crystal  symmetry  system  theory  remark  result
reaction MoCp(CO)2(NO)* → Mo(cyclo[CCHCHCHCH])(CO)2(NO)* + H* on Mo(111)  -  -  optB88-vdW//rev-vdW-DF2  the same calculation in rev-vdW-DF2 missed its lab check; the barrier may be too low, as DFT didn't follow the whole path; it probably has a faster way to split  intrinsic activation energy of the surface step, from the adsorbed reactant 1.03 eV; TS energy vs. gas-phase reactant -4.29 eV
NiAl  Pm-3m  F trapped at a vacancy of Al, F next to 2 Al, one Ni atom moved from its own site to a site of Al, including the vacancy's formation, F taken from HF with release of H2, removed Al referred to the pure element  RPBE on rescaled r2SCAN geometries  not checked against measurements  solution energy E_sol excluding zero-point energy 3.26 eV; impurity solution energy after r2SCAN zero-point correction 3.20 eV